DFT results

Al in Fm-3m, #225, F-H pair (F off-centre on a vacant Al site and interstitial H), 108-site supercell, 2.15 Å apart, sharing 1 host neighbour, F beside 3 Al, H beside 3 Al by RPBE on rescaled r²SCAN geometries (remark: not checked against measurements; takes r2SCAN's k-mesh correction, which is too large for this functional; may include binding to the vacancy beside F; the interaction reaches far, so further shells and periodic images may matter) => Eb (positive if bound) 0.271 eV
one platinum atom on a free-standing, defect-free hexagonal BN monolayer by RPBE on r²SCAN+rVV10 geometries (remark: the same calculation in r2SCAN+rVV10 missed its lab check) => depth of the deepest binding site below the free-atom energy (positive if bound) 1.03 eV, saddle-point energy for passing through, measured from the free-atom limit 4.22 eV
single Mo adatom on free-standing graphene containing a reconstructed V2(555-777) divacancy by rev-vdW-DF2 on r²SCAN+rVV10 geometries (remark: the same calculation in r2SCAN+rVV10 missed its lab check) => depth of the deepest binding site below the free-atom energy (positive if bound) 2.41 eV, energy of the lowest-energy site referenced to the adatom on the pristine sheet -2.06 eV
one Ir atom on free-standing monolayer h-BN with a divacancy by HSE06+rVV10 on r²SCAN+rVV10 geometries (remark: the same calculation in r2SCAN+rVV10 missed its lab check) => depth of the deepest binding site below the free-atom energy (positive if bound) 9.24 eV, saddle-point energy for passing through, measured from the free-atom limit -8.66 eV, energy of the lowest-energy site referenced to the adatom on the pristine sheet -8.34 eV, energy at the through-sheet saddle point with respect to an adatom on the defect-free sheet -7.76 eV
one Ta atom on free-standing monolayer 1H-MoSe2 with one Se vacancy in the upper face by rev-vdW-DF2 on r²SCAN+rVV10 geometries (remark: the same calculation in r2SCAN+rVV10 missed its lab check) => depth of the deepest binding site below the free-atom energy (positive if bound) 6.34 eV, energy of the lowest-energy site referenced to the adatom on the pristine sheet -4.00 eV
Cu in Fm-3m, #225, In-Pt pair (In on Cu's site and Pt on Cu's site), 108-site supercell, 3.56 Å apart, on lattice sites 3.57 Å apart, sharing 4 host neighbours by r²SCAN (remark: this method missed its lab check on indium's pairs in Cu and Ag) => Eb (positive if bound) 0.033 eV
single Ga atom on Se-deficient freestanding monolayer 1H-MoSe2, one Se atom removed from the top surface by r²SCAN+rVV10 (remark: this method missed its lab check) => depth of the deepest binding site below the free-atom energy (positive if bound) 2.72 eV, saddle-point energy for passing through, measured from the free-atom limit 1.01 eV, energy at the most stable site relative to bulk Ga 0.31 eV, energy change on moving one Ga atom from the bulk to the transition state for crossing the sheet 4.04 eV, energy of the lowest-energy site referenced to the adatom on the pristine sheet -1.47 eV, energy at the through-sheet saddle point with respect to an adatom on the defect-free sheet 2.26 eV
Rh in Fm-3m, Al-Al pair (Al on Rh's site), 108-site supercell by PBEsol on rescaled r²SCAN geometries (remark: the same calculation in r2SCAN missed its lab check on indium's pairs in Cu and Ag) => Eb of the most stable configuration found (Eb > 0 for attraction) -0.022 eV